First-principles data

Tl3SbSe3 in R3m by DD-RSH-CAM with spin-orbit coupling -> computed excess of the smallest direct bandgap over the fundamental bandgap at the DD-RSH-CAM level 0.06 eV
Mn2B in P6222 by DFT-r2SCAN -> ΔHf -0.28 eV/atom [experimental value: Mn2B (tetragonal, I4/mcm): formation enthalpy -91.6 kJ/mol (298 K)]
NaRh6GeAs3 in P-6m2 by DFT-r2SCAN -> ΔHf -0.60 eV/atom
Cs3NbPb2Sn3 in Cmcm by DFT-PBE -> ΔHf -0.17 eV/atom